When Au4La2MgSn (space group P-3m1) is calculated with r2SCAN, the partial DOS of La 5d states at EF per eV and La atom is 1.39, the partial DOS of La 4f states at EF per eV and La atom is 0.14, the partial DOS of Au 5d states at EF per eV and Au atom is 0.096, the partial DOS of Sn 5s states at EF per eV and Sn atom is 0.053 and the partial DOS of Sn 5p states at EF per eV and Sn atom is 0.92.
When Au5Sr (space group R32) is calculated with r2SCAN, the partial DOS of Sr 4d states at EF per eV and Sr atom is 0.35 and the partial DOS of Au 5d states at EF per eV and Au atom is 0.064.